Compound; Symmetry; Case; Theory; Result
body-centered cubic Sr; -; -; r²SCAN; "electronic DOS in a window of about ±0.2 eV centered on the Fermi energy 1.617 states/eV per atom; Fermi velocity averaged over the Fermi surface 2.966 10⁵ m/s"
V2AlC MAX phase; P63/mmc; (11-20) surface, 5.8 Å film; GGA-PBEsol; electronic DOS in a window of about ±0.2 eV centered on the Fermi energy 0.598 states/eV per atom
Hf1 Ni2 Si2; No. 139; -; GGA-PBEsol; electronic DOS in a window of about ±0.2 eV centered on the Fermi energy 0.524 states/eV per atom
Cu1 O4 Sn3; No. 25; -; PBE+D3(BJ); electronic DOS in a window of about ±0.2 eV centered on the Fermi energy 0.225 states/eV per atom